DFT results

r²SCAN gives tetragonal Ag5Sb4 (I4/mmm, no. 139) a states at Fermi level with spin-orbit coupling of 0.31 per eV per atom.
r²SCAN gives rhombohedral BaPb3 (R-3m, no. 166) a states at Fermi level with spin-orbit coupling of 0.50 per eV per atom.
r2SCAN+rVV10 gives rhombohedral BaZrSb2 (R-3m, no. 166) a states at Fermi level with spin-orbit coupling of 0.20 per eV per atom.
r2SCAN+rVV10 gives monoclinic Pd2CrTe6 (C2/m, no. 12) a states at Fermi level with spin-orbit coupling of 0.26 per eV per atom.